Calculated properties

## zinc monoselenide, Li_Zn–Cl_Se pair, charge 0, C3v symmetry, local vibrational mode: the highest of 2, 2-fold degenerate
HSE06 at r²SCAN's lattice results
harmonic vibrational frequency (64-site supercell, single k-point): 399 cm⁻¹